First-principles data

TiN(100) (bare) vs. a-Si3N4 (NH2: 4.3 nm⁻², NH: 4.3 nm⁻²), initial uptake of (benzene)(1,3-cyclohexadiene)ruthenium after the inhibitor acetic acid (100 Pa; a layer with a one-molecule gap in each cell wherever it stays), precursor partial pressure 10 Pa | transition-state theory on optB88-vdW//r²SCAN+rVV10 (no better than guessing on published processes) (remark: r2SCAN+rVV10 missed its lab check on sticking probabilities; first steps on ideal surfaces, not a film's selectivity; one patch of a glass that a learned potential made; the limits are for a further step that takes 1 s or no time; the slab has a lower form; this approach missed its lab check on selectivity; uptake on Si3N4 may be too low; uptake on TiN(100) is rough) | lower limit of log10 of the uptake rate on TiN(100) over that on Si3N4 (150 °C) 10.3 | lower limit of log10 of the uptake rate on TiN(100) over that on Si3N4 (250 °C) 6.0 | lower limit of log10 of the uptake rate on TiN(100) over that on Si3N4 (350 °C) 3.2 | upper limit of log10 of the uptake rate on TiN(100) over that on Si3N4 (150 °C) 20.7 | upper limit of log10 of the uptake rate on TiN(100) over that on Si3N4 (250 °C) 19.7 | upper limit of log10 of the uptake rate on TiN(100) over that on Si3N4 (350 °C) 17.8